Calculated properties

compound, symmetry, case, expt., functional, remark, calculated band gap [eV]
trigonal ordered PtS0.75Se1.25, "P3m1, no. 156", +1% biaxial strain in the (0001) plane, -, HSE06+D3(BJ), doubtful: it relaxed to a cell whose proportions differ from the given one's by over 8%, 0.00
SnSiC, P-3m1, -, -, AM05, -, 0.00
tetragonal B2NAs, "P-4m2, no. 115", -, -, ωB97X, -, 5.62
2H-SiC, -, +2.4% shear strain between [11-20] and [1-100], "unstrained SiC (2H, P63mc): band gap = 3.3 eV", LMBJ, -, 3.18
cubic MoPdNi4, "F-43m, no. 216", -, -, r2SCAN+rVV10, -, 0.00
orthorhombic V5NbC2N4, "Amm2, no. 38", on the lattice of Ta5NbC2N4, -, r2SCAN meta-GGA, -, 0.00
rhombohedral ScSb2InO6, "R3, no. 146", -, -, HLE17, -, 3.97
Zn4OTe3, P-43m, -1.5% biaxial strain in the (001) plane, -, HSE06 hybrid DFT, doubtful, 0.54